Calculated properties

Formula; Space group; Case; Method; Remark; Result
Ba₂SrGe₂; Pnma; -; r2SCAN; -; average volume per atom 35.4 A^3/atom
ZrNbFe₄Sn₂; P4/mmm; (100) slab; r²SCAN+rVV10; -; surface energy per unit area 1.92 J m⁻²
HfSi₃; Pmma; -; r2SCAN; -; average volume per atom 17.4 A^3/atom
HfZn3; I4/mmm; (101) surface; r2SCAN; -; workfunction 4.00 eV
MoCo; P2₁/m; -; PBEsol; the magnetic order is undecided; "highest magnetic moment on any atom 1.39 μ_B; magnetization 0.00 T; unsigned degree of spin polarisation at EF 0.00 %; E(lowest non-FM order) − E(FM) -2 meV per magnetic atom"
BaInAlSi; Amm2; -; r2SCAN; -; magnetic moment per atom 0.00 μ_B/atom
Sn₃MoO₆; P2₁/c; -; r2SCAN; -; "ρ_calc 6.06 g/cm³; E_hull (compound itself excluded from the hull) 17 meV per atom; E_coh 4.98 eV per atom; electronic density of states at the Fermi level N(EF) 0.06 per eV per atom"
MnAl2; C2/c; (001) surface; r2SCAN; -; surface energy per unit area 1.17 J m⁻²
GaHF₄; P2₁/c; -; r²SCAN+rVV10; -; magnetic moment per atom 0.00 μ_B/atom
rock-salt lead monoselenide; Fm3̄m; (110) slab; r2SCAN; -; surface energy per unit area 0.31 J m⁻²
LaMgGaTe₄; I222; -; DD-r²SCANH with spin-orbit coupling; -; calculated band gap 1.46 eV
Na₃Pd₂AuSe₄; Cm; -; r2SCAN; -; magnetic moment per atom 0.00 μ_B/atom
Ca₅Bi₆NiO₁₂Cl₆; Amm2; -; r²SCAN+rVV10; -; average volume per atom 18.0 A^3/atom
Cd₂BeTe₃; P3₁; -; r²SCAN+rVV10; -; average volume per atom 29.9 A^3/atom
Ca₃In₂O₆; Cmcm; no spin; r2SCAN; -; average volume per atom 13.2 A^3/atom
Mn₂Al₁₃; P1̄; -; r2SCAN; -; "highest magnetic moment on any atom 2.23 μ_B; magnetization 0.00 T; unsigned degree of spin polarisation at EF 0.00 %; E(lowest non-FM order) − E(FM) -57 meV per magnetic atom"
Cs4BaI6; R-3c; -; diffusion Monte Carlo on cohesion (with LDA's fixed nodes, against r²SCAN); -; cohesive energy correction ΔE_coh from diffusion quantum Monte Carlo 0.15 eV per atom
LaRh; P6₃/mmc; -; r2SCAN; -; average volume per atom 25.7 A^3/atom
BaFeTe₃; P1; -; r2SCAN; -; "highest magnetic moment on any atom 2.88 μ_B; magnetization 0.00 T; unsigned degree of spin polarisation at EF 0.00 %; E(lowest non-FM order) − E(FM) -12 meV per magnetic atom"
CrFeAs; P-62m; -; r2SCAN; -; "ρ_calc 6.97 g/cm³; E_hull (compound itself excluded from the hull) 127 meV per atom; E_coh 3.82 eV per atom; electronic density of states at the Fermi level N(EF) 0.70 per eV per atom"
Mn2Nb8O7; I4/mmm; -; r2SCAN; -; average volume per atom 12.4 A^3/atom
AlMoO3(PO4); R-3m; -; r²SCAN+rVV10; -; average volume per atom 12.4 A^3/atom
NbW3O8; Fmmm; -; r²SCAN+U; -; "rigidity modulus 79 GPa; E-modulus 214 GPa"
PtZrIrS₅; P2/m; no spin; r²SCAN+rVV10; -; E_f -0.94 eV per atom